Computed values

## tetragonal Mo5Si3 in I4/mcm
MGGAC results
density of states within about 0.4 eV of the Fermi level: 0.612 states/eV per atom

## Ge<sub>3</sub>Si<sub>6</sub>C in R3m
PET-OMAD-S (machine-learned potential) results
formation energy: 0.20 eV/atom

## CuLu<sub>3</sub>O<sub>6</sub> in P-1, under uniaxial strain of +3% in the [010] direction
r2SCAN results
volume: 12.5 Å³/atom

## Al<sub>8</sub>Ni<sub>2</sub>Co in P-1
PBEsol results
remark: doubtful: it relaxed to a cell whose proportions differ from the given one's by over 8%
bulk modulus: 106 GPa

## HgBa<sub>2</sub>As<sub>2</sub> in Cmc2<sub>1</sub>, -0.8% (001) biaxial strain
HSE06 results
lattice constant a: 4.569 Å
lattice constant b: 17.36 Å
lattice constant c: 8.174 Å
density: 6.405 g/cm³
mean distance to the nearest neighbour: 2.962 Å
shortest distance from Ba to its first shell of neighbours: 3.202 Å

## PtNiAl<sub>3</sub> in P3m1
r2SCAN results
density of states within about 0.2 eV of the Fermi level: 0.192 states/eV per atom
shear modulus (Hill average): 88.22 GPa
Young's modulus (Hill average): 222.3 GPa
elastic constant C11: 254.7 GPa
elastic constant C12: 99.14 GPa
elastic constant C13: 92.25 GPa

## Nb<sub>2</sub>ScO<sub>6</sub> in P2<sub>1</sub>, under uniaxial strain of +1% in the [100] direction
PET-OMat-S (machine-learned potential) results
volume: 12.3 Å³/atom

## Sn<sub>2</sub>TaZrS<sub>8</sub> in P2/m
rev-vdW-DF2 results
formation energy: -0.93 eV/atom

## HgCd<sub>5</sub>Se<sub>4</sub>Te<sub>2</sub> in P3m1
r2SCAN results
volume: 31.1 Å³/atom

## Ti12FeCo3 in C2/m, -3% biaxial strain in the (001) plane
PET-OMat-S (machine-learned potential) results
volume: 14.5 Å³/atom

## Al4NP2As in P3m1, at 7.5 GPa
r2SCAN results
lattice constant a: 3.635 Å
lattice constant c: 11.98 Å
density: 3.134 g/cm³
mean distance to the nearest neighbour: 2.154 Å

## Hf2CrMn in Fm-3m, -2% uniaxial strain along [111]
MACE-MPA-0 (machine-learned potential) results
energy relative to the unstrained cell: 2.772 meV/atom
uniaxial stress, positive in tension: -2.767 GPa